Computed values

monoclinic ordered Cd0.25Zn0.75Se0.75Te0.25 [Cm] / MN12-SX / calculated minimum vertical band gap 1.239 eV
rhombohedral ordered Ba0.5Sr0.5Te [R-3m] / HSE06 / calculated minimum vertical band gap 2.971 eV